Compound, Case, Method, Remark, Result
bare m-HfO2(-111) surface, "ordered monolayer of the alcohol C10H5F17O (R-OH → RO* + H*, R = 1H,1H,2H,2H-perfluorodecyl, H* on a surface anion)", optB88-vdW on rev-vdW-DF2 geometries, "this kind of calculation missed its lab check; at one density or more, protons moved, so the layer isn't quite the equation's product", "energetically most favourable coverage on a per-molecule basis, of 2.29 and 3.44 2.29 molecules/nm²"
bare m-WO3(001) surface, "ordered monolayer of the phosphonic acid C10H6F17O3P (R-PO(OH)2 → RPO3H* + H*, R = 1H,1H,2H,2H-perfluorodecyl, H* on a surface anion)", BEEF-vdW on rev-vdW-DF2 geometries, "this kind of calculation missed its lab check; at one density or more, protons moved, so the layer isn't quite the equation's product", "energetically most favourable coverage on a per-molecule basis, of 1.84 and 3.69 1.84 molecules/nm²"
bare Au(111) substrate, "ordered monolayer of the alkyne C20H38 (R-C≡CH → RCC* + ½ H2, R = octadecyl)", optB88-vdW on rev-vdW-DF2 geometries, this kind of calculation missed its lab check; without the herringbone reconstruction, "energetically most favorable coverage on a per-molecule basis (out of 3.92, 4.58 and 5.49) 4.58 molecules/nm²"
α-SiO2(0001) (quartz) bearing 9.7 geminal Si-OH groups per nm², "ordered monolayer of the silanetriol C6H7F9O3Si (O-H* + R-Si(OH)3 → O-Si(OH)2R* + H2O, R = 1H,1H,2H,2H-perfluorohexyl)", rev-vdW-DF2, this kind of calculation missed its lab check; the silanes aren't cross-linked, "energetically most favourable coverage on a per-molecule basis, of 2.44 and 3.25 2.44 molecules/nm²"
bare Cu2O(111), "ordered monolayer of the thiol C7H8S (R-SH → RS* + H*, R = benzyl, H* on a surface anion)", r2SCAN+rVV10 on rev-vdW-DF2 geometries, "this kind of calculation missed its lab check; a non-stoichiometric surface may be more stable; at one density or more, the molecules pull a cation off the surface, and may etch it; at one density or more, includes a rearrangement of the surface", "energetically most favourable coverage on a per-molecule basis, of 3.23 and 4.84 3.23 molecules/nm²"
"α-Al2O3 (surface orientation (0001), no adsorbates)", "ordered monolayer of the carboxylic acid C19H38O2 (R-COOH → RCOO* + H*, R = octadecyl, H* on a surface anion)", rev-vdW-DF2, "this kind of calculation missed its lab check; at one density or more, a surface atom has sunk, which raises the work function, and another form may be as low", "energetically most favorable coverage on a per-molecule basis (out of 2.56, 3.41 and 5.11) 3.41 molecules/nm²"
bare Ir(111) substrate, "ordered monolayer of the thiol C18H38S (R-SH → RS* + ½ H2, R = octadecyl)", rev-vdW-DF2, this kind of calculation missed its lab check, "energetically most favorable coverage on a per-molecule basis (out of 3.93, 4.49 and 5.24) 3.93 molecules/nm²"
bare Ag(111) substrate, "ordered monolayer of the thiol C8H18S (R-SH → RS* + ½ H2, R = octyl)", r2SCAN+rVV10 on rev-vdW-DF2 geometries, this kind of calculation missed its lab check; without the metal adatoms that real thiolates bind, "energetically most favorable coverage on a per-molecule basis (out of 3.97, 4.63 and 5.56) 3.97 molecules/nm²"
bare anatase TiO2(101), "ordered monolayer of the alcohol C4H10O (R-OH → RO* + H*, R = butyl, H* on a surface anion)", BEEF-vdW on rev-vdW-DF2 geometries, "this kind of calculation missed its lab check; at one density or more, protons moved, so the layer isn't quite the equation's product", "energetically most favorable coverage on a per-molecule basis (out of 2.58, 3.45 and 5.17) 3.45 molecules/nm²"
bare Cu(100) substrate, "ordered monolayer of the amine C4H11N (R-NH2 → RNH2*, R = butyl)", r2SCAN+rVV10 on rev-vdW-DF2 geometries, "this kind of calculation missed its lab check; at one density or more, not every molecule is bonded to the surface", "energetically most favorable coverage on a per-molecule basis (out of 3.94, 4.51 and 5.26) 3.94 molecules/nm²"
bare GaN(10-10), "ordered monolayer of the thiol C12H26S (R-SH → RS* + H*, R = dodecyl, H* on a surface anion)", r2SCAN+rVV10 on rev-vdW-DF2 geometries, this kind of calculation missed its lab check, "energetically most favorable coverage on a per-molecule basis (out of 2.43, 3.04 and 4.06) 4.06 molecules/nm²"
bare W(110), "ordered monolayer of the phosphonic acid C12H27O3P (R-PO(OH)2 → RPO3* + H2, R = dodecyl)", optB88-vdW on rev-vdW-DF2 geometries, this kind of calculation missed its lab check, "energetically most favorable coverage on a per-molecule basis (out of 3.54, 4.04 and 4.72) 4.72 molecules/nm²"
bare Mo(110) substrate, "ordered monolayer of the carboxylic acid C7H6O2 (R-COOH → RCOO* + ½ H2, R = phenyl)", BEEF-vdW on rev-vdW-DF2 geometries, "this kind of calculation missed its lab check; at one density or more, a carboxylate has bent over, and binds through its carbon too", "energetically most favorable coverage on a per-molecule basis (out of 3.58, 4.09 and 4.77) 3.58 molecules/nm²"
bare monoclinic ZrO2(-111), "ordered monolayer of the amine C8H19N (R-NH2 → RNH2*, R = octyl)", rev-vdW-DF2, this kind of calculation missed its lab check, "energetically most favourable coverage on a per-molecule basis, of 2.25 and 4.51 2.25 molecules/nm²"
bare Ru(0001) substrate, "ordered monolayer of the phosphonic acid C2H7O3P (R-PO(OH)2 → RPO3H* + ½ H2, R = ethyl)", optB88-vdW on rev-vdW-DF2 geometries, this kind of calculation missed its lab check, "energetically most favorable coverage on a per-molecule basis (out of 3.17, 3.97 and 4.54) 4.54 molecules/nm²"
bare Co(0001) substrate, "ordered monolayer of the thiol C2H6S (R-SH → RS* + ½ H2, R = ethyl)", r2SCAN+rVV10 on rev-vdW-DF2 geometries, this kind of calculation missed its lab check, "energetically most favorable coverage on a per-molecule basis (out of 3.81, 4.76 and 5.44) 3.81 molecules/nm²"
unmodified TiN (100) surface, "ordered monolayer of the phosphonic acid C12H27O3P (R-PO(OH)2 → RPO3H* + ½ H2, R = dodecyl)", rev-vdW-DF2, this kind of calculation missed its lab check, "energetically most favorable coverage on a per-molecule basis (out of 3.2, 3.74 and 4.48) 4.48 molecules/nm²"
H-passivated Si(111) surface with one H per top-layer Si, "ordered monolayer of the alkene C8H8 (Si-H* + R-CH=CH2 → Si-CH2CH2R*, R = phenyl)", r2SCAN+rVV10 on rev-vdW-DF2 geometries, this kind of calculation missed its lab check, "energetically most favorable coverage on a per-molecule basis (out of 3.13, 3.91 and 5.21) 3.91 molecules/nm²"